At the r2SCAN+rVV10 level, an unsupported (011) nanosheet comprising 8 cationic layers of orthorhombic Pca21-Hf₀.₅Zr₀.₅O₂ (polar axis c, Hf and Zr in alternate planes, at -3% biaxial strain, with 1 × (OH⁻ added on the positive face and H⁺ added on the negative face) per 35 Å² cell) (remark: not checked against measurements; it may have no barrier to the lower form; only metastable) shows a diagonal component of the surface stress tensor along the 5.09 Å cell edge (tension positive) of 3.66 N/m, a transverse surface stress (90° to the 5.09 Å cell axis, tensile > 0) of 8.37 N/m and a magnitude of the shear component of the surface stress along the 5.09 Å axis of 0.49 N/m.